{"formula": "Ta3Ru3P2", "sg": "#6", "xc": "r²SCAN", "remark": "doubtful: it includes the strain energy of another functional's geometry", "heat of formation [eV atom⁻¹]": -0.34}
{"formula": "Na2S", "sg": "Pnma", "expt.": "Na2S (cubic, Fm-3m): formation enthalpy = -372 kJ/mol (298 K)", "xc": "PBEsol", "remark": "doubtful: it includes the strain energy of another functional's geometry", "heat of formation [eV atom⁻¹]": -1.04}
{"formula": "ordered In0.75Al0.25As0.75Sb0.25", "sg": "#160", "xc": "PBEsol", "heat of formation [eV atom⁻¹]": -0.16}
{"formula": "ordered GaSb0.25As0.75", "sg": "#215", "xc": "PBE", "heat of formation [eV atom⁻¹]": -0.28}